Y₂InN(001) surface (No. 63), 12.0 Å thick layer / DFT (PBEsol) / mean density of states in a window of roughly ±0.2 eV centred on E_F: 0.620 states/eV per atom
InTe (Fm-3m), neutral Te vacancy, 32-atom cell, In-rich / DFT (LDA) (remark: doubtful: it includes the strain energy of another functional's geometry) / formation energy E_f: 1.2 eV
Co₂BiO₆ (No. 162) / DFT (r2SCAN) / mean density of states in a window of roughly ±0.4 eV centred on E_F: 0.520 states/eV per atom / spin polarization around the Fermi energy: -55.33 % / maximum local spin moment: 0.432 μ_B
Bi₃SbSeTe₅ (No. 160) / r2SCAN+rVV10 / computed widest DOS gap near the Fermi level E_F: 0.581 eV / computed gap between the highest occupied and lowest unoccupied levels: 0.581 eV
ZnTe (F-43m) / r2SCAN+rVV10 / computed widest DOS gap near the Fermi level E_F: 1.841 eV / computed gap between the highest occupied and lowest unoccupied levels: 1.841 eV; vs measured: band gap = 2.2 eV (cubic, 298 K)
Al₂CS(110) surface (No. 122), 5.3 Å thick layer / DFT (r2SCAN) / conduction band minimum below the vacuum level: 4.0 eV
LaVOSe₂(010) surface (No. 12), 3.9 Å thick layer / DFT (r2SCAN) / mean nearest-neighbour (NN) spacing: 2.231 Å / film thickness (nucleus to nucleus): 3.585 Å / shortest interatomic distance: 1.795 Å
Ti₆V₆Cr₂Cu (No. 69) / DFT (r2SCAN) (remark: doubtful) / ρ: 5.738 g cm⁻³ / mean nearest-neighbour (NN) spacing: 2.599 Å / length of lattice vector a: 4.343 Å / unit-cell edge length b: 13.08 Å / c-axis lattice parameter: 15.50 Å / average bond length from Cu to its 8 closest atoms: 2.702 Å
CsLuTe₂ (No. 166), neutral native Te interstitial, 28-atom host supercell / hybrid DFT (HSE06) / computed widest DOS gap near the Fermi level E_F: 2.303 eV / computed gap between the highest occupied and lowest unoccupied levels: 2.303 eV
Sr5S4Se (C2/m), As substituting for S (site 2 of 2), 1 in 12 / DFT (PBEsol) / computed widest DOS gap near the Fermi level E_F: 1.615 eV / computed gap between the highest occupied and lowest unoccupied levels: 0.000 eV
RhCu₂In (No. 119), neutral Cu on the Rh site, 32-atom host supercell / DFT (PBEsol) / mean density of states in a window of roughly ±0.4 eV centred on E_F: 0.379 states/eV per atom
Nb₂MoCo (No. 123) / DFT (PBEsol) / net magnetization: 0.0 Bohr magnetons per atom
InSb₃S₂Te₄ (No. 1), neutral missing Te atom (next to 1 S, 3 Sb and 2 Te), 30-atom host supercell / rVV10 / average outward displacement of the defect's nearest neighbors: -0.077 Å / maximum atomic displacement in the host lattice: 0.342 Å
Ta2NbRu2Cu (P4mm) / DFT (LDA) (remark: doubtful: it includes the strain energy of another functional's geometry) / formation enthalpy: -0.1 eV per atom
LiCd2GaSeS3 (Cm) / MACE-MPA-0 (machine-learned potential) / transverse acoustic velocity v_T in polycrystalline form: 2.067 km/s / Θ_D (elastic): 237.9 K
MgTaGe, thin film exposing the (001) face, roughly 14 angstroms thick, using the ordered phase's crystallographic axes, outermost magnesium atoms replaced by indium / hybrid DFT (HSE06) / mean density of states in a window of roughly ±0.2 eV centred on E_F: 0.483 states/eV per atom
Zr₆IrBi₂ (No. 189) / DFT (r2SCAN) / mean density of states in a window of roughly ±0.4 eV centred on E_F: 0.744 states/eV per atom
Ti₃Se (No. 63) / DFT (PBEsol) / compression modulus: 139 GPa
Nb3PdS6 (R-3) / hybrid DFT (HSE06) / mean density of states in a window of roughly ±0.2 eV centred on E_F: 0.605 states/eV per atom
cadmium monosulfide (No. 136) / DFT (PBEsol) / compression modulus: 56 GPa; vs measured: CdS (P63mc): bulk modulus = 64.3 GPa
MgHoSn (I4/mmm) / PET-OMat-S (machine-learned potential) / formation enthalpy: -0.5 eV per atom
hexagonal niobium diboride, neutral C at an interstitial site, supercell size: 24 atoms, chemical potential limit: Nb-rich / optB88-vdW (remark: doubtful: it includes the strain energy of another functional's geometry) / formation energy E_f: 6.4 eV
Co₃Pd₄Ni (No. 187), Ag-on-Pd substitution (site 2 of 2), 25% Ag substitution / DFT (PBEsol) / length of lattice vector a: 2.655 Å / c-axis lattice parameter: 17.00 Å / mean distance between the dopant and its 12 nearest neighbours: 2.724 Å / change in cell volume per atom: 1.733 %
MnB (Cmcm), C substituting for B, 8.33% C / DFT (PBEsol) / mean density of states in a window of roughly ±0.4 eV centred on E_F: 0.647 states/eV per atom / spin polarization around the Fermi energy: 19.90 % / total spin moment per cell: 19.5 μ_B / maximum local spin moment: 1.687 μ_B
Co₅Te₆, thin film exposing the (10-11) face, ca. 11 Å thick, outermost tellurium exchanged for sulfur / N12 / mean density of states in a window of roughly ±0.2 eV centred on E_F: 0.858 states/eV per atom
Pd₄Au₃In₂ (No. 12), neutral missing Pd atom (next to 6 Au, 3 In and 3 Pd), 36-atom host supercell, chemical potentials taken from the elemental phases / PET-MAD-S 1.6 (machine-learned potential) / formation energy E_f: 1.0 eV
calcium diiodide (No. 166), 2D sheet, 2L / HLE17 / conduction band minimum below the vacuum level: 3.8 eV
Ti₂VO₆ (No. 136), neutral missing vanadium atom, 36-atom host supercell / DFT (PBEsol) / computed widest DOS gap near the Fermi level E_F: 1.134 eV / computed gap between the highest occupied and lowest unoccupied levels: 0.000 eV
GaSH (No. 1) / r2SCAN+D3(BJ) / length of lattice vector a: 3.576 Å / unit-cell edge length b: 3.577 Å / c-axis lattice parameter: 10.17 Å
PtAl₄Ge(101) surface (No. 123), 13.8 Å thick layer / BLYP / work function φ: 3.4 eV
Lu₂MoO₆(101) surface (No. 121), 7.7 Å thick layer / r2SCAN+rVV10 / ionization potential: 6.7 eV
ZrIr₂In (No. 123), Hf-on-Zr substitution, substituted fraction x = 1/8 / DFT (r2SCAN) / mean density of states in a window of roughly ±0.4 eV centred on E_F: 0.335 states/eV per atom